{"formula": "Sr2MnS4", "sg": "I4/mmm", "case": "+2.4% biaxial strain in the (001) plane", "xc": "PBEsol", "density of electronic states g(E) within roughly 0.2 eV on either side of the Fermi level [states/eV per atom]": 0.501, "near-E_F spin polarization [%]": 22.31, "maximum site-projected spin moment [Bohr magnetons]": 3.060, "mean in-plane stress (negative in compression) [GPa]": 2.175}
{"formula": "BaNbO₂S", "sg": "P4/mmm, #123", "xc": "PW91", "density of electronic states g(E) within roughly 0.2 eV on either side of the Fermi level [states/eV per atom]": 0.266}
{"formula": "CaZrBi₂", "sg": "R3̄m, #166", "xc": "TPSS", "density of electronic states g(E) within roughly 0.2 eV on either side of the Fermi level [states/eV per atom]": 0.270, "mean Fermi velocity ⟨v_F⟩ [10⁵ m/s]": 5.708}
{"formula": "GaIn", "sg": "R3̄m, #166", "xc": "PBE", "density of electronic states g(E) within roughly 0.2 eV on either side of the Fermi level [states/eV per atom]": 0.384, "mean Fermi velocity ⟨v_F⟩ [10⁵ m/s]": 13.37}
{"formula": "Pd₃Au₂CoSn₂", "sg": "Pmm2, #25", "xc": "PBEsol", "remark": "not the ground state", "density of electronic states g(E) within roughly 0.2 eV on either side of the Fermi level [states/eV per atom]": 0.689, "near-E_F spin polarization [%]": -37.50, "maximum site-projected spin moment [Bohr magnetons]": 1.432}
{"formula": "ZrSi", "sg": "Cmmm, #65", "xc": "PBE", "density of electronic states g(E) within roughly 0.2 eV on either side of the Fermi level [states/eV per atom]": 0.442, "mean Fermi velocity ⟨v_F⟩ [10⁵ m/s]": 5.224}
{"formula": "MnFePtNi", "sg": "Pmmm, #47", "case": "+1.5% [100] uniaxial strain", "xc": "PBE", "density of electronic states g(E) within roughly 0.2 eV on either side of the Fermi level [states/eV per atom]": 1.109, "near-E_F spin polarization [%]": -36.90, "maximum site-projected spin moment [Bohr magnetons]": 3.312, "strain energy E_s [meV atom⁻¹]": 1.267, "σ (uniaxial, tension positive) [GPa]": 2.140}
{"formula": "rock-salt LaS", "xc": "PW91", "density of electronic states g(E) within roughly 0.2 eV on either side of the Fermi level [states/eV per atom]": 0.587, "mean Fermi velocity ⟨v_F⟩ [10⁵ m/s]": 6.861}
{"formula": "Ba₂Fe₂OS₂F₂", "sg": "I4/mmm, #139", "case": "uniaxial [001] strain of -3.6%, laterally clamped", "xc": "PBEsol", "remark": "doubtful: the average over energy may be far from the value at the Fermi level itself, and can even change the other way", "density of electronic states g(E) within roughly 0.2 eV on either side of the Fermi level [states/eV per atom]": 0.495, "near-E_F spin polarization [%]": -26.39}
{"formula": "Ti₃Ni₃Al₂", "sg": "Pm, #6", "case": "-2% [001] uniaxial strain", "xc": "PBEsol", "density of electronic states g(E) within roughly 0.2 eV on either side of the Fermi level [states/eV per atom]": 0.885, "strain energy E_s [meV atom⁻¹]": 3.947, "σ (uniaxial, tension positive) [GPa]": -4.679}
{"formula": "Cr₃Fe₃Ga₂C₂", "sg": "P4̄m2, #115", "xc": "r²SCAN", "density of electronic states g(E) within roughly 0.2 eV on either side of the Fermi level [states/eV per atom]": 0.770, "near-E_F spin polarization [%]": -23.60, "maximum site-projected spin moment [Bohr magnetons]": 2.267}
{"formula": "VS2", "case": "sheet, -3% uniaxial strain in its plane, at right angles to a shortest lattice vector", "xc": "RPBE", "density of electronic states g(E) within roughly 0.2 eV on either side of the Fermi level [states/eV per atom]": 0.338, "near-E_F spin polarization [%]": -1.50, "maximum site-projected spin moment [Bohr magnetons]": 0.844}
{"formula": "Sr₂AsNbO₆", "sg": "P4/mmm, #123", "xc": "PBEsol", "density of electronic states g(E) within roughly 0.2 eV on either side of the Fermi level [states/eV per atom]": 0.075}
{"formula": "PtZnSeTe", "sg": "P4/mmm", "xc": "r²SCAN", "density of electronic states g(E) within roughly 0.2 eV on either side of the Fermi level [states/eV per atom]": 0.280, "mean Fermi velocity ⟨v_F⟩ [10⁵ m/s]": 11.12}
{"formula": "CdNi3O4", "sg": "Pm-3m", "xc": "revPBE", "density of electronic states g(E) within roughly 0.2 eV on either side of the Fermi level [states/eV per atom]": 0.208, "near-E_F spin polarization [%]": -69.51, "maximum site-projected spin moment [Bohr magnetons]": 1.618}
{"formula": "YFe₂B₂", "sg": "I4/mmm, #139", "xc": "LDA (VWN)", "density of electronic states g(E) within roughly 0.2 eV on either side of the Fermi level [states/eV per atom]": 0.839, "near-E_F spin polarization [%]": -40.53, "maximum site-projected spin moment [Bohr magnetons]": 0.508}
{"formula": "Rh₂VSn", "sg": "Fm3̄m, #225", "xc": "WC", "density of electronic states g(E) within roughly 0.2 eV on either side of the Fermi level [states/eV per atom]": 1.518, "mean Fermi velocity ⟨v_F⟩ [10⁵ m/s]": 1.746, "near-E_F spin polarization [%]": 52.05, "maximum site-projected spin moment [Bohr magnetons]": 1.564}
{"formula": "Nb₂CN", "sg": "R3̄m, #166", "case": "biaxially strained by +3.6% in the (0001) plane, cell otherwise fixed", "xc": "LDA", "density of electronic states g(E) within roughly 0.2 eV on either side of the Fermi level [states/eV per atom]": 0.476, "strain energy E_s [meV atom⁻¹]": 59.79, "mean in-plane stress (negative in compression) [GPa]": 23.50}
{"formula": "WMoC", "sg": "P3m1, #156", "case": "-1.5% [11̄00] uniaxial strain", "xc": "WC", "density of electronic states g(E) within roughly 0.2 eV on either side of the Fermi level [states/eV per atom]": 0.474, "mean Fermi velocity ⟨v_F⟩ [10⁵ m/s]": 6.504, "strain energy E_s [meV atom⁻¹]": 3.909, "σ (uniaxial, tension positive) [GPa]": -6.341}
{"formula": "Ta₂Nb₃CN₄", "sg": "Amm2, #38", "xc": "PBEsol", "density of electronic states g(E) within roughly 0.2 eV on either side of the Fermi level [states/eV per atom]": 0.328}
{"formula": "Sn2GePb", "sg": "Pmm2", "case": "+1.2% shear strain between [010] and [001]", "xc": "PBE+D3(BJ)", "density of electronic states g(E) within roughly 0.2 eV on either side of the Fermi level [states/eV per atom]": 0.137}
{"formula": "Al", "xc": "PBE", "density of electronic states g(E) within roughly 0.2 eV on either side of the Fermi level [states/eV per atom]": 0.375, "mean Fermi velocity ⟨v_F⟩ [10⁵ m/s]": 14.73}
{"formula": "TiTaSi₄", "sg": "F222, #22", "case": "-2.4% [100] uniaxial strain", "xc": "PBE", "density of electronic states g(E) within roughly 0.2 eV on either side of the Fermi level [states/eV per atom]": 0.282, "strain energy E_s [meV atom⁻¹]": 9.529, "σ (uniaxial, tension positive) [GPa]": -8.698}
{"formula": "AuInSbCl", "sg": "R3m, #160", "case": "under an applied pressure of 1.5 GPa", "xc": "PBEsol", "density of electronic states g(E) within roughly 0.2 eV on either side of the Fermi level [states/eV per atom]": 0.472, "mean Fermi velocity ⟨v_F⟩ [10⁵ m/s]": 6.162}
{"formula": "Zn2PH", "sg": "P-6m2", "case": "on the lattice of Zn2PF", "xc": "PBEsol", "density of electronic states g(E) within roughly 0.2 eV on either side of the Fermi level [states/eV per atom]": 0.074}
{"formula": "Cr₂WMoN₄", "sg": "Pmm2, #25", "case": "(001)-plane biaxial strain: -1.5%", "xc": "PBEsol", "density of electronic states g(E) within roughly 0.2 eV on either side of the Fermi level [states/eV per atom]": 0.654, "near-E_F spin polarization [%]": 11.73, "maximum site-projected spin moment [Bohr magnetons]": 0.713, "strain energy E_s [meV atom⁻¹]": 10.85, "mean in-plane stress (negative in compression) [GPa]": -12.98}
{"formula": "SnSiC₂", "sg": "Pmm2, #25", "case": "using the GeSiC₂ cell parameters", "xc": "LAK", "density of electronic states g(E) within roughly 0.2 eV on either side of the Fermi level [states/eV per atom]": 0.169, "mean Fermi velocity ⟨v_F⟩ [10⁵ m/s]": 8.502}
{"formula": "NbWS₂Se₂", "case": "nanosheet", "xc": "PBEsol", "density of electronic states g(E) within roughly 0.2 eV on either side of the Fermi level [states/eV per atom]": 0.529}
{"formula": "Zr₂S₃Te", "sg": "P3m1, #156", "case": "(0001)-plane biaxial strain: -1.5%", "xc": "r²SCAN", "density of electronic states g(E) within roughly 0.2 eV on either side of the Fermi level [states/eV per atom]": 0.467}
{"formula": "CeAuSn", "sg": "P6₃mc, #186", "xc": "PBEsol", "remark": "doubtful", "density of electronic states g(E) within roughly 0.2 eV on either side of the Fermi level [states/eV per atom]": 2.053}
{"formula": "SnCdSeTe", "sg": "Pm", "case": "on the lattice of SnGeSeTe", "xc": "r2SCAN+rVV10", "density of electronic states g(E) within roughly 0.2 eV on either side of the Fermi level [states/eV per atom]": 0.198}
{"formula": "IrNiCu", "sg": "Fmm2, #42", "xc": "r²SCAN", "density of electronic states g(E) within roughly 0.2 eV on either side of the Fermi level [states/eV per atom]": 0.994, "mean Fermi velocity ⟨v_F⟩ [10⁵ m/s]": 3.443, "near-E_F spin polarization [%]": -51.98, "maximum site-projected spin moment [Bohr magnetons]": 0.829}